DFT results

formula; system; functional; remark; result
gas-phase reaction of Mo(CO)5 with HCl giving the oxidative-addition product MoHCl(CO)5; -; r2SCAN-D4//ωB97X-D3(BJ); "the same calculation in ωB97M-V missed its lab check on activation energies; part of the path wasn't followed, so the barrier may be higher"; Δ‡H at 298 K (singlet PES, referenced to separated reactants) -12.5 kJ mol⁻¹
InGaZnO4 with an amorphous structure; "O atom (neighbours Ga at 1.98 Å (which has 4 O), In at 2.13 Å (5 O), Zn at 2.16 Å (5 O), In at 2.20 Å (5 O); 2.27 Å from the defect) at an O vacancy (charge +2; the missing O was bonded to 1 In, 2 Ga and 1 Zn; nearest metals Ga at 2.3 Å, In at 2.4 Å, Ga at 2.5 Å, Ga at 2.8 Å and Zn at 2.9 Å)"; r²SCAN; "not checked against measurements; a learned potential made the glass; without the cell's charged background, about 0.2 eV higher per unit of positive charge; with the core hole its sign may differ"; "O 1s binding energy shift without final-state effects, relative to the O average in the defect-free film 0.51 eV; ΔE_B(O 1s, initial state) with respect to the same site in the defect-free cell 1.14 eV"